When an SnS-type monolayer of SnSiSeTe (Si and Te above, Sn and Se below) (uniform polarization reversal at fixed lattice, s is the path length over all atoms) is calculated with r2SCAN+rVV10 (remark: not checked against measurements), the polar displacement of the metals along the armchair axis at s = 0.07 Å is 0.36 Å, the polar displacement of the metals along the armchair axis at s = 0.18 Å is 0.29 Å, the polar displacement of the metals along the armchair axis at s = 0.25 Å is 0.24 Å, the polar displacement of the metals along the armchair axis at s = 0.35 Å is 0.16 Å, the polar displacement of the metals along the armchair axis at s = 0.43 Å is 0.09 Å and the polar displacement of the metals along the armchair axis at s = 0.53 Å is 0.00 Å.
When the reaction Co(Me-amd)2* → Co(Me-amd)* + Me-amd* on Co/Si-terminated CoSi(100) precovered with 2.6 N(CH3)2 per nm² (1.56 nm² cell, Me-amd: N,N'-dimethylacetamidinate) is calculated with harmonic transition-state theory on r2SCAN+rVV10//rev-vdW-DF2 (remark: the same calculation in rev-vdW-DF2 missed its lab check on clean surfaces' barriers; a lower path may have been missed; DFT didn't follow the whole path; the slab's lower magnetic state isn't used; may be too fast, as any rise to the separated fragments isn't counted; may be bound too weakly, as this method favours another spin), the log10 of the reaction probability per collision from the gas (300 °C, if the layer doesn't block it) is 0.0.
We ran HSE06 on r2SCAN geometries on a Zn atom (neighbours O at 1.92, 2.06 and 2.28 Å; H at 1.55 Å; nearest metal Zn at 3.26 Å; 1.55 Å from the defect) at interstitial H (charge -1; as H on metal; nearest metals Zn at 1.6 Å, Ga at 2.9 Å, Zn at 3.0 Å, Zn at 3.2 Å and Ga at 3.4 Å) in amorphous Ga-Zn-O with Ga:Zn = 1:2 (remark: such values missed their lab check; a learned potential made the glass; usually not the lowest form at this charge) and found that its quadrupole coupling C_Q of ⁶⁷Zn is -38.7 MHz and its field-gradient asymmetry η is 0.63.
We ran PBEsol on HSE06 geometries on In on Hf's site (charge +1; 0.6 Å into the amorphous HfO2 from the interface; nearest its centre are In at 0.0 Å, O at 2.0 Å and O at 2.0 Å) in a stack of amorphous InGaZn4O7 capped with amorphous HfO2 (remark: atoms' shifts narrowly missed their lab check; one small model of the interface; includes a wider rearrangement of the stack) and found that its initial-state Zn 2p binding-energy shift caused by the defect (one atom 3.6 Å from the defect's centre) is -0.02 eV, its initial-state O 1s binding-energy shift caused by the defect (one atom 3.6 Å from the defect's centre) is 0.40 eV, its initial-state Hf 4f binding-energy shift caused by the defect (one atom 3.6 Å from the defect's centre) is -0.01 eV and its initial-state O 1s binding-energy shift caused by the defect (one atom 3.7 Å from the defect's centre) is 0.06 eV.
When a single Cr adatom at a type-A step edge (square microfacet) of Al(111) is calculated with DFT (PBEsol) (remark: the same calculation in r2SCAN+rVV10 missed its lab check on metal adatoms), the adsorption energy at the step's foot, from the free atom (negative if bound) is -3.295 eV.
We ran r2SCAN+rVV10 on InP(110) + 10.9 Cl/nm² (adsorbed on the bare surface) (cell area 1.47 nm²) (remark: a rebuilt layer, which a real surface needn't reach; this method missed its lab check on level shifts) and found that its shift of the vacuum level from the unmodified surface (against the potential deep in the slab) is 1.24 eV.
We ran HSE06 on r2SCAN geometries on a Zn atom (bonded to 4 O; 3.94 Å from the defect) at an O vacancy (charge 0; the missing O was bonded to 2 In and 1 Ga; nearest metals Ga at 1.5 Å, In at 1.7 Å, In at 2.2 Å, Ga at 3.3 Å and Ga at 3.5 Å) in amorphous In-Ga-Zn-O (In:Ga:Zn = 1:1:2) (remark: such values missed their lab check; a learned potential made the glass) and found that its quadrupole coupling C_Q of ⁶⁷Zn is 19.5 MHz.
We ran HSE06 hybrid DFT on interstitial H in amorphous In-Mg oxide (In:Mg = 5:1) (mean over samples) (remark: a learned potential made the glass; not checked against measurements; the RPA puts such levels lower in energy) and found that its transition level below conduction band (+1/-1, between each charge's most stable site, counting only the hydride at -1) is -1.29 eV.